{"compound": "rock-salt ZrC", "space_group": "Fm-3m", "system": "Cd substituting for Zr, 25% Cd", "method": "GGA-PBEsol", "DOS near EF (about ±0.4 eV) [states/eV per atom]": 0.331}
{"compound": "Y8PTe4Se3", "space_group": "No. 166", "system": "neutral Te_Y (next to 3 Se and 3 Te), simulation box of 32 atoms", "method": "r2SCAN+SOC", "DOS near EF (about ±0.4 eV) [states/eV per atom]": 0.349}